formula & symmetry & system & method & remark & result \\
\hline
zirconium disilicide (ZrSi2) & Cmcm, orthorhombic & interstitial P (P_i), secondary low-energy P kick-out site at Si, neighbours 3 Si + 4 Zr, off-site Si relaxation, 0.36 Å from the nearest ideal Si site & r2SCAN meta-GGA & not checked against measurements & relative energy (above r2SCAN's most stable site, which has P next to 3 Si and 4 Zr, host Si displaced off the lattice sites; without zero-point energy) 0.08 eV \\
dititanium nitride (Ti2N) & P42/mnm, tetragonal & interstitial Br (Br_i), another low-lying site, Br displaces N and occupies its site, adjacent to 6 Ti (host N off the lattice sites), 0.04 Å from the nearest ideal N site & PBEsol on rescaled r2SCAN geometries & not checked against measurements & relative energy (above r2SCAN's most stable site, which has Br next to 8 Ti and 4 N; without zero-point energy) -0.01 eV \\